Simulation summary

Crystal & Space group & Case & Functional & Result \\
\hline
orthorhombic Al₂Ga₂As₃Sb & Cmm2, No. 35 & uniaxial strain ∥ [010]: +3% & HSE06 hybrid DFT & lattice constant a 8.201 Å; lattice constant b 8.459 Å; lattice constant c 5.722 Å; density 4.517 g/cm³; mean distance to the nearest neighbour 2.499 Å; shortest distance from Sb to its first shell of neighbours 2.597 Å \\
monoclinic CdSbP & C2, No. 5 & uniaxial strain ∥ [100]: +0.5% & HSE06 hybrid DFT & lattice constant a 4.795 Å; lattice constant b 11.56 Å; lattice constant c 6.262 Å; density 5.441 g/cm³; mean distance to the nearest neighbour 2.466 Å; shortest distance from Cd to its first shell of neighbours 2.659 Å \\
monoclinic ordered Ga₀.₄Al₀.₆As & C2, No. 5 & - & r2SCAN meta-GGA & lattice constant a 12.68 Å; lattice constant b 5.673 Å; lattice constant c 8.969 Å; density 4.329 g/cm³; mean distance to the nearest neighbour 2.455 Å; β of the conventional cell 135.0 ° \\
V2TiMoSi4 & Pmm2 & - & DFT (PBEsol) & lattice constant a 2.897 Å; lattice constant b 7.849 Å; lattice constant c 4.808 Å; density 5.438 g/cm³; mean distance to the nearest neighbour 2.541 Å \\